{"formula": "rhombohedral MgLa2HfO6(11-20) surface", "sg": "R-3, No. 148", "case": "11.4-Å-thick slab", "xc": "SevenNet-l3i5 (machine-learned potential)", "remark": "doubtful: the cells may differ in a second way, such as a distortion that only some of them made, so their differences needn't come from the stated change", "specific surface energy [J/m2]": 0.96}
{"formula": "hexagonal TaIrCo(10-10) surface", "sg": "P63/mmc, No. 194", "case": "3.7-Å-thick slab", "xc": "N12", "specific surface energy [J/m2]": 2.72}
{"formula": "rhombohedral Ru2CoNi2Al3(11-20) surface", "sg": "R3m, No. 160", "case": "6.1-Å-thick slab", "xc": "BLYP", "remark": "doubtful: it includes the strain energy of another functional's geometry", "specific surface energy [J/m2]": 1.51}
{"formula": "rhombohedral LaYBi2(11-20) surface", "sg": "R-3m, No. 166", "case": "9.1-Å-thick slab", "xc": "r2SCAN+SOC", "specific surface energy [J/m2]": 0.95}
{"formula": "monoclinic PdNiSn4(010) surface", "sg": "P21/c, No. 14", "case": "3.5-Å-thick slab", "xc": "HSE", "remark": "doubtful: it includes the strain energy of another functional's geometry", "specific surface energy [J/m2]": 0.78}
{"formula": "Rb2CdF4", "sg": "I4/mmm", "case": "(001) surface, 20.7 Å film", "xc": "r2SCAN+rVV10", "specific surface energy [J/m2]": 0.29}
{"formula": "orthorhombic CoTeO3(001) surface", "sg": "Pnma, No. 62", "case": "7.9-Å-thick slab", "xc": "PET-OMat-S (machine-learned potential)", "remark": "not the ground state", "specific surface energy [J/m2]": 0.49}
{"formula": "monoclinic InGa2P3(100) surface", "sg": "C2, No. 5", "case": "11.8-Å-thick slab", "xc": "GGA-PBEsol", "specific surface energy [J/m2]": 0.79}
{"formula": "monoclinic PtPdZn4(100) surface", "sg": "C2/m, No. 12", "case": "12.2-Å-thick slab", "xc": "PET-OMat-S (machine-learned potential)", "specific surface energy [J/m2]": 0.81}
{"formula": "tetragonal BaRuIrGe2(100) surface", "sg": "I-4m2, No. 119", "case": "8.5-Å-thick slab", "xc": "r²SCAN", "specific surface energy [J/m2]": 1.40}
{"formula": "orthorhombic TiV2C2(010) surface", "sg": "Immm, No. 71", "case": "8.0-Å-thick slab", "xc": "optB86b-vdW", "remark": "doubtful: it includes the strain energy of another functional's geometry", "specific surface energy [J/m2]": 2.53}
{"formula": "tetragonal CaAl2Se4(100) surface", "sg": "I422, No. 97", "case": "11.2-Å-thick slab", "xc": "SCAN", "remark": "doubtful: it includes the strain energy of another functional's geometry", "specific surface energy [J/m2]": 0.21}